OsLaGe₃ [I4mm] by v2-sregTM => average DOS within approximately ±0.4 eV of the Fermi level 0.369 states/eV per atom
ordered NbW₀.₂Mo₀.₈ [P4/mmm] by hybrid DFT (HSE06) (remark: doubtful) => average DOS within approximately ±0.2 eV of the Fermi level 0.575 states/eV per atom